HfTi2Fe3IrRh2Ga3 [Cm] | MACE-MPA-0 (machine-learned potential) | VRH shear modulus G: 83.45 GPa | Young's modulus (Voigt–Reuss–Hill average): 217.8 GPa | Γ-point frequency of the computational cell's topmost phonon branch: 234.7 cm-1 | formation energy referenced to the Imm2 phases of HfTi<sub>2</sub>Fe<sub>3</sub>Rh<sub>3</sub>Ga<sub>3</sub> and HfTi<sub>2</sub>Fe<sub>3</sub>Ir<sub>3</sub>Ga<sub>3</sub>: -0.434 meV/atom | polycrystalline Poisson's ratio ν (Hill average): 0.305 | longitudinal sound speed in the polycrystalline material: 5.337 km s⁻¹
Pb<sub>5</sub>Sn<sub>3</sub>S<sub>8</sub> [Pmm2] | DFT (r2SCAN) | atomic volume: 26.1 Å^3/atom
InAl<sub>2</sub>N<sub>3</sub> [R3], v<sub>Al</sub><sup>0</sup> center (site 2 of 2), 24-atom host supercell, chemical potentials taken from the elemental phases | hybrid DFT (HSE06) (remark: doubtful: it includes the strain energy of another functional's geometry) | formation enthalpy: 9.83 eV
Ba<sub>2</sub>Zn<sub>4</sub>AlSn<sub>3</sub> [C222], Ni<sub>Zn</sub> center (site 2 of 3), 1/12 substitution | DFT-PBEsol | substitution energy: 0.27 eV
ScCu<sub>2</sub>Al [Fm-3m], (110) surface plane, 4.3 Å thick | rVV10 | calculated VBM–CBM gap: 0.00 eV
alpha-PbO2-type tin(IV) oxide, Na<sub>Sn</sub> center, 1/8 substitution | DD-RSH-CAM | total magnetic moment per cell: 3 μB | largest single-site spin moment (m<sub>max</sub>): 0.868 μB
Ti<sub>3</sub>MoRh<sub>2</sub> [P4/mmm], (110) surface plane, 8.8 Å thick | HSE12s | N(E) within ~0.2 eV of E<sub>F</sub>: 0.565 states/eV per atom
Ba<sub>2</sub>MnN<sub>4</sub> [Fmmm] | DFT (r2SCAN) (remark: doubtful: two programs disagree under PBEsol) | N(E) within ~0.4 eV of E<sub>F</sub>: 0.558 states/eV per atom | spin polarization near the Fermi level: -98.23 % | largest single-site spin moment (m<sub>max</sub>): 2.714 μB
Hf<sub>2</sub>Au<sub>3</sub> [I4/mmm], (110) surface plane, 7.3 Å thick | hybrid DFT (HSE06) | E<sub>vac</sub> − E<sub>F</sub>: 4.43 eV
Sr<sub>2</sub>Au<sub>4</sub>InGa<sub>3</sub> [P-4m2] | WC | N(E) within ~0.4 eV of E<sub>F</sub>: 0.438 states/eV per atom
ScHf<sub>5</sub>N<sub>5</sub> [P-1], O<sub>N</sub> center (site 2 of 3), 1/15 substitution | DFT (r2SCAN) | a-axis length: 4.546 Å | unit-cell edge length b: 5.531 Å | unit-cell edge length c: 6.355 Å | ⟨d⟩ from the doped site to its 6 NNs: 2.301 Å | volume change per atom: -0.060 %
Co<sub>5</sub>Ga<sub>6</sub> [Immm], (001) surface plane, 6.0 Å thick | hybrid DFT (HSE06) | calculated VBM–CBM gap: 0.00 eV
Be4CdTe5 [I-4m2], (100) surface, 4.1 Å film | hybrid DFT (HSE06) | average nearest-neighbor distance ⟨d<sub>NN</sub>⟩: 2.384 Å | height difference between the highest and lowest nuclei in the film: 3.671 Å | shortest interatomic distance: 2.328 Å
GaAl<sub>5</sub>P<sub>4</sub>As<sub>2</sub> [P3m1] | hybrid DFT (HSE06) | calculated maximum gap around the Fermi energy: 1.854 eV | calculated highest occupied to lowest unoccupied eigenvalue gap: 1.854 eV
V<sub>7</sub>Si [I4/mmm], (100) surface plane, 6.3 Å thick | DFT-PBEsol | N(E) within ~0.2 eV of E<sub>F</sub>: 1.550 states/eV per atom
TiMoSe4 [C2/m] | rVV10 | calculated VBM–CBM gap: 0.00 eV
NbPt<sub>5</sub>Pd<sub>2</sub> [I4/mmm] | r2SCAN+D3(BJ) | N(E) within ~0.4 eV of E<sub>F</sub>: 0.808 states/eV per atom
Sr3Nb2O7 [I4/mmm], neutral O vacancy (site 1 of 3), 24-atom cell | DFT (LDA) | N(E) within ~0.4 eV of E<sub>F</sub>: 0.427 states/eV per atom
MgZnSe2 [Cm] | PBE0 | calculated maximum gap around the Fermi energy: 3.528 eV | calculated highest occupied to lowest unoccupied eigenvalue gap: 3.528 eV
MnCoO<sub>4</sub> [C2/m] | PBEsol+DMFT | largest lasting magnetic moment of any d shell in the paramagnetic regime: 2.907 μB | instantaneous d-shell moment (maximum over sites): 3.129 μB
MnNi2Cu [I4/mmm] | DFT-PBEsol | N(E) within ~0.2 eV of E<sub>F</sub>: 0.905 states/eV per atom | mean Fermi speed: 2.286 10⁵ m/s | spin polarization near the Fermi level: 36.94 % | VRH shear modulus G: 84.64 GPa | Young's modulus (Voigt–Reuss–Hill average): 220.6 GPa | c<sub>11</sub>: 249.7 GPa
Ga<sub>3</sub>P<sub>2</sub>As [P3m1] | TASK | calculated maximum gap around the Fermi energy: 1.822 eV | calculated highest occupied to lowest unoccupied eigenvalue gap: 1.822 eV
La<sub>5</sub>Bi<sub>4</sub>Sb [Immm] | DFT (r2SCAN) | atomic volume: 36.6 Å^3/atom
Au5CuBi [P4/mmm], Zn substituting for Cu, 1 in 4 | hybrid DFT (HSE06) | substitution energy: -0.40 eV
Ca<sub>5</sub>AuSi<sub>2</sub> [Fmmm], Al<sub>Si</sub> center, 1/8 substitution | HSE03 | N(E) within ~0.4 eV of E<sub>F</sub>: 0.505 states/eV per atom
Nb<sub>4</sub>Rh<sub>4</sub>AsP<sub>3</sub> [Pm] | BEEF-vdW | N(E) within ~0.4 eV of E<sub>F</sub>: 0.665 states/eV per atom | formation energy referenced to the Pnma phases of NbRhP and NbRhAs: 2.800 meV/atom
W3MoC4 [P-6m2], (11-20) surface, 7.2 Å film | optPBE-vdW | E<sub>vac</sub> − E<sub>F</sub>: 4.82 eV
Ti<sub>6</sub>PdSb<sub>2</sub> [P31m], v<sub>Ti</sub><sup>0</sup> center (13-fold site), supercell of 27 atoms | DFT (r2SCAN) | mean radial shift ⟨Δr⟩ of the defect's first neighbours (negative if inward): -0.012 Å | greatest distance moved by any host atom: 0.130 Å
Cd<sub>2</sub>HgSeTe<sub>2</sub> [P3m1], Hg<sub>Cd</sub><sup>0</sup> center (next to 3 Se and 1 Te), 36-atom host supercell, chemical potentials taken from the elemental phases | r2SCAN+D3(BJ) (remark: doubtful: it includes the strain energy of another functional's geometry) | formation enthalpy: 0.92 eV
TiNiCu<sub>2</sub> [P2<sub>1</sub>/m], (010) surface plane, 5.6 Å thick | hybrid DFT (HSE06) | E<sub>vac</sub> − E<sub>F</sub>: 3.92 eV
Y2VRh3 [R-3m] | DFT-PBEsol | E<sub>f</sub>: -0.69 eV/atom
RuIr [I4<sub>1</sub>/amd], (110) surface plane, 6.7 Å thick | DFT (r2SCAN) | E<sub>vac</sub> − E<sub>F</sub>: 4.47 eV